YFe3 in R-3m
functional: DFT-r2SCAN
formation energy: 0.01 eV/atom

tetragonal DySbTe in P4/nmm, no. 129
functional: DFT-r2SCAN
formation energy: -1.29 eV/atom

trigonal Ba₂₃HgSb₈(BO₃)₈ in P3m1, no. 156
functional: HSEsol
formation energy: -2.40 eV/atom

tetragonal ordered In₀.₈Ga₀.₂As in I-4, no. 82
functional: DFT-HSE06
formation energy: -0.36 eV/atom

BaTa2Se4 in Pbcm
functional: r2SCAN+rVV10
formation energy: -1.31 eV/atom

orthorhombic KYHfS₄ in Pmma, no. 51
functional: DFT-r2SCAN
formation energy: -1.96 eV/atom

triclinic Ba₃MgAs₂F₂ in P-1, no. 2
functional: DFT-r2SCAN
formation energy: -2.30 eV/atom

orthorhombic Sr₂₀Ag₃₃ in Immm, no. 71
functional: r2SCAN+rVV10
formation energy: -0.24 eV/atom

orthorhombic Cu₃B₅O₉ in P2₁2₁2₁, no. 19
functional: DFT-r2SCAN
formation energy: -1.92 eV/atom

Ti9O17 in Cm
functional: DFT-r2SCAN
formation energy: -3.26 eV/atom

triclinic Cu₂CdGe₃S₈ in P1, no. 1
functional: DFT-r2SCAN
formation energy: -0.42 eV/atom

orthorhombic SiAsSe in Pnna, no. 52
functional: r2SCAN+rVV10
formation energy: -0.31 eV/atom

orthorhombic AlHfF₇ in Pnma, no. 62
functional: DFT-r2SCAN
formation energy: -3.94 eV/atom

orthorhombic LiTlMg₂Zn₄S₈ in Pmn2₁, no. 31
functional: r2SCAN+rVV10
formation energy: -1.08 eV/atom

rhombohedral Sr₃Ca₃Sc₂Ir₂O₁₂ in R32, no. 155
functional: DFT-r2SCAN
formation energy: -2.79 eV/atom

Ge2TeI2 in R-3m
functional: rev-vdW-DF2
formation energy: -0.23 eV/atom

L12 AgAu₃ in Pm-3m, no. 221
functional: DFT-r2SCAN
formation energy: -0.06 eV/atom

PdPt17S36 in P2/m
functional: r2SCAN+rVV10
formation energy: -0.43 eV/atom

hexagonal MoBeB in P6₃/mmc, no. 194
functional: DFT (LDA)
formation energy: -0.43 eV/atom

orthorhombic Nb₂SnB₃ in Cmmm, no. 65
functional: DFT-r2SCAN
formation energy: -0.57 eV/atom

Ca2HfTiO6 in P21/c
functional: DFT-r2SCAN
formation energy: -3.54 eV/atom

Zr2NiGe2PS in P4/nmm
functional: DFT-r2SCAN
formation energy: -1.08 eV/atom

monoclinic Si₃₉C₄₁ in Cm, no. 8
functional: DFT-HSE06
formation energy: -0.23 eV/atom

hexagonal Y₂Si₃O₉ in P6₃/mcm, no. 193
functional: DFT-r2SCAN
formation energy: -3.36 eV/atom

monoclinic MgZn₃Al₄B₄O₁₆ in Pm, no. 6
functional: DFT-r2SCAN
formation energy: -2.70 eV/atom

tetragonal InGaTeO₆ in P4₂nm, no. 102
functional: r2SCAN+rVV10
formation energy: -1.66 eV/atom

tetragonal Ba₃Lu₂O₆ in I4/mmm, no. 139
functional: DFT-r2SCAN
formation energy: -3.27 eV/atom

rhombohedral GeSb₂Te in R3m, no. 160
functional: r2SCAN+D4
formation energy: -0.01 eV/atom

hexagonal Nb₂W₅C₄O₂N₂ in P6₃/mmc, no. 194
functional: DFT-r2SCAN
formation energy: -0.82 eV/atom

trigonal La₈(CN₂)₃N₆ in P-31m, no. 162
functional: DFT-HSE06
formation energy: -1.08 eV/atom

tetragonal ScTiN₂ in P4/nmm, no. 129
functional: DFT-r2SCAN
formation energy: -2.04 eV/atom

tetragonal LiSrCuGeSe₄ in I-4, no. 82
functional: HSEsol
formation energy: -1.05 eV/atom